compound	space group	system	functional	remark	result
rhombohedral lanthanum aluminum oxide	R3̄c	migration of the manganese interstitial, path: the lowest for long-range travel, charge +2	HSE06	rough, as the host's stress is far from linear; a rival form or path lies close; not checked against measurements	migration volume (positive if pressure raises the barrier) 2.4 Å3
tetragonal rutile tin(IV) oxide	-	migration of the sulfur interstitial, path: the lowest for long-range travel along one line, charge +2	PBEsol	a rival form or path lies close; not checked against measurements	migration volume (positive if pressure raises the barrier) -3.3 Å3; slope of migration energy vs. tensile biaxial strain in the (001) plane -19 meV/%; (∂Em/∂ε)_min over orientations, uniaxial stress along [100], tension positive -50 meV/%; upper limit over orientations of the slope of hopping barrier versus tensile strain, uniaxial loading along [100] 43 meV/%
wurtzite beryllium monoxide	-	migration of the zinc interstitial, path: the lowest for long-range travel within one plane, charge 0	r2SCAN	a rival form or path lies close; not checked against measurements	migration volume (positive if pressure raises the barrier) 1.8 Å3; slope of migration energy vs. tensile biaxial strain in the (001) plane 28 meV/%; (∂Em/∂ε)_min over orientations, uniaxial stress along [100], tension positive -20 meV/%; upper limit over orientations of the slope of hopping barrier versus tensile strain, uniaxial loading along [100] 29 meV/%
alpha-quartz germanium oxide	P3₁21	migration of the titanium interstitial, path: the lowest for long-range travel along one line, charge +4	r2SCAN	a rival form or path lies close; not checked against measurements	migration volume (positive if pressure raises the barrier) 1.2 Å3; slope of migration energy vs. tensile biaxial strain in the (001) plane -1 meV/%; (∂Em/∂ε)_min over orientations, uniaxial stress along [100], tension positive -46 meV/%; upper limit over orientations of the slope of hopping barrier versus tensile strain, uniaxial loading along [100] 25 meV/%
3C-SiC	F-43m	Ge migration by the vacancy mechanism, path: the lowest for long-range travel, on Si's site, paired with a vacancy of Si, charge -1	PBEsol	a change of spin could lower the barrier; a rival form or path lies close; not checked against measurements	migration volume (positive if pressure raises the barrier) -0.4 Å3; dE_m/dε for in-plane biaxial strain, (001) plane (ε > 0 in tension, min. over orientations) -78 meV/%; rate of change of the diffusion barrier with equibiaxial tensile strain in the (001) plane, highest value over orientations 147 meV/%; (∂Em/∂ε)_min over orientations, uniaxial stress along [110], tension positive -41 meV/%; upper limit over orientations of the slope of hopping barrier versus tensile strain, uniaxial loading along [110] 130 meV/%
θ-aluminium oxide	C2/m	yttrium–vacancy pair moving on the aluminum sublattice, path: the lowest for long-range travel along one line, charge -3	r2SCAN	a rival form or path lies close; not checked against measurements	migration volume (positive if pressure raises the barrier) 2.7 Å3; slope of migration energy vs. tensile biaxial strain in the (001) plane -44 meV/%; strain derivative of the migration barrier for uniaxial stress along [100] (tensile strain positive) 246 meV/%
WC-type tantalum(III) nitride	-	tungsten–vacancy pair moving on the tantalum sublattice, path: the lowest for long-range travel along one line	r2SCAN	a rival form or path lies close; not checked against measurements	migration volume (positive if pressure raises the barrier) 3.2 Å3; slope of migration energy vs. tensile biaxial strain in the (001) plane -118 meV/%; (∂Em/∂ε)_min over orientations, uniaxial stress along [100], tension positive -106 meV/%; upper limit over orientations of the slope of hopping barrier versus tensile strain, uniaxial loading along [100] 70 meV/%
Si2N2O	Cmc21	S migration by the interstitial mechanism, path: the lowest for long-range travel along one line, charge 0	r2SCAN	a rival form or path lies close; not checked against measurements	migration volume (positive if pressure raises the barrier) 10.8 Å3; slope of migration energy vs. tensile biaxial strain in the (001) plane -233 meV/%; strain derivative of the migration barrier for uniaxial stress along [100] (tensile strain positive) -181 meV/%